DFT results

Calculations on a sheet of Bi2Se3 with hybrid DFT (HSE06) yield a computed bandgap of 1.49 eV. With HSE06@PBE, we obtain for Mg4Zn4Te7Se (No. 6) a computed bandgap of 1.86 eV. Calculations on the (110) surface of CuZr2 (C2/m) (6.0 Å film) with DFT-PBEsol yield a mean NN distance of 2.615 angstrom, a slab thickness between the outermost nuclei of 4.964 angstrom and a minimum interatomic distance of 2.454 angstrom. With MACE-MPA-0 (machine-learned potential), we obtain for Cd_Ag in Ag (substituted fraction x = 1/27) a substitution energy of -0.21 eV. Calculations on Vac_Zr^× in Hf2Zr2CN3 (No. 164) (supercell of 32 atoms) with DFT-PBE yield a density of electronic states g(E) within roughly 0.4 eV on either side of the Fermi level of 0.254 states/eV per atom. With DFT-PBEsol, we obtain for Vac_Hf^× in anatase HfO2 (supercell of 30 atoms) a total magnetization of the cell of 4.001 μ_B and a max. atomic spin moment ms of 0.546 μ_B. Calculations on Au4Ag (No. 71) with PBE+D3(BJ) yield a density of electronic states g(E) within roughly 0.2 eV on either side of the Fermi level of 0.261 states/eV per atom. Calculations on the (11-20) surface of wurtzite CuCl (P63mc) (3.8 Å film) with DFT-PBE yield an electron affinity of 3.23 eV. Calculations on MgCd3O4 (No. 215) with SevenNet-l3i5+D3(BJ) (machine-learned potential) yield an atomic volume of 15.4 A^3/atom. With PBEsol+D3(BJ), we obtain for a 2D form of Sb2S3 (No. 166) (3L) an effective mass of electrons of 0.15 m0. Calculations on Nb2MoReS8 (No. 25) with r2SCAN+rVV10 yield a D_calc of 5.402 g/cc, a mean NN distance of 2.425 angstrom, a lattice parameter a of 3.279 angstrom, a b of 12.06 angstrom, a c of 5.630 angstrom and an avg. distance from Nb to its 6 NNs of 2.457 angstrom. Calculations on Pb2Ge2SSeTe2 (No. 25) with DFT-PBE yield an avg. distance from Ge to its 6 NNs of 3.099 angstrom. With SevenNet-l3i5 (machine-learned potential), we obtain for the (001) facet of V4GaS8 (No. 216) (9.6 Å thick) a surface energy γ of 0.28 J/m^2. Calculations on the (001) facet of WMo2Si6 (No. 21) (19.9 Å thick) with MS2 yield a computed bandgap of 0.00 eV. Calculations on the (010) facet of HfTiGe2 (No. 38) (3.8 Å thick) with DFT (LDA) yield a work function of 4.28 eV. Calculations on Co3Ge2 (No. 187) with DFT-PBEsol yield a formation energy per atom of -0.17 eV/atom. Calculations on the (110) facet of B2 RuAl (No. 221) (17.0 Å thick) with PET-MAD-S 1.6 (machine-learned potential) yield a surface energy γ of 2.44 J/m^2. Calculations on SnO2 (No. 122) with HSE06@PBE yield a computed bandgap of 3.79 eV. In experiments on SnO2 (P42/mnm), the band gap is 3.5 eV (n-type electrode). Calculations on the (010) facet of Ge2Sc2Se2Te3 (No. 8) (5.7 Å thick) with PET-MAD-S 1.6 (machine-learned potential) yield a surface energy γ of 0.17 J/m^2. Calculations on Ta_Hf^× in Hf2Ta3NbN6 (No. 187) (48-atom cell, μi = μi(pure element)) with DFT (r2SCAN) (remark: doubtful: it includes the strain energy of another functional's geometry) yield a formation energy E_f of 1.10 eV. Calculations on the (010) facet of Si2N2O (No. 36) (11.0 Å thick) with hybrid DFT (HSE06) yield an electron affinity of 2.91 eV. With DFT (LDA), we obtain for ZrTiSi2 (Pmc21) (remark: doubtful: it includes the strain energy of another functional's geometry) a formation energy per atom of -0.88 eV/atom. With SevenNet-l3i5 (machine-learned potential), we obtain for the (11-20) facet of norsethite BaMgC2O6 (No. 166) (7.5 Å thick) a surface energy γ of 0.74 J/m^2. Calculations on PbO (No. 31) with DFT-PBE (remark: doubtful: it includes the strain energy of another functional's geometry) yield a formation energy per atom of -1.06 eV/atom. When PbO (litharge, P4/nmm) is measured, the formation enthalpy is -217.3 kJ/mol, or -1.126 eV/atom (298 K). With DFT-PBEsol, we obtain for Al_Si (next to 4 Si) in SiSn (No. 156) (substituted fraction x = 1/12) a density of electronic states g(E) within roughly 0.4 eV on either side of the Fermi level of 0.131 states/eV per atom. With DFT-PBEsol, we obtain for Pd_Sn^× in La2Pd2ZnSn (No. 7) (24-atom cell, μi = μi(pure element)) a formation energy E_f of 0.27 eV. With DFT (LDA), we obtain for the (001) surface of rock-salt CsBr (Fm-3m) (14.4 Å film) an E_vac − E_VBM of 5.67 eV. In the lab, CsBr (Pm-3m) shows an ionisation energy of 7.29 eV (photoelectric threshold). With hybrid DFT (HSE06), we obtain for C_N in Li2MnN2 (No. 164) (dopant: C, 12.5%) a computed largest eigenvalue gap in the neighborhood of the Fermi level of 0.928 eV, a computed gap between the highest occupied and lowest unoccupied levels of 0.210 eV, a total magnetization of the cell of 11 μ_B and a max. atomic spin moment ms of 3.181 μ_B. With DFT (LDA), we obtain for the (11-20) facet of Ag3Ge (No. 187) (5.7 Å thick) a surface energy γ of 1.03 J/m^2. Calculations on Vac_Li^× (next to 4 Ge and 4 Li) in Li2AuGe (No. 216) (32-atom cell, μi = μi(pure element)) with DFT-PBE yield a formation energy E_f of 0.92 eV. Calculations on BaCu2As2 (No. 139) with DFT-PBEsol yield a formation energy per atom of -0.52 eV/atom. With DFT-PBE, we obtain for Ga2PSb (No. 26) an arithmetic mean of the Voigt and Reuss shear moduli of 36.64 GPa, an E_Hill of 90.45 GPa, a νH of 0.234, a hardness (Vickers, empirical estimate) of 5.533 GPa, a longitudinal wave velocity of the polycrystalline aggregate of 4.671 km s⁻¹ and an aggregate shear-wave velocity VS of 2.751 km s⁻¹.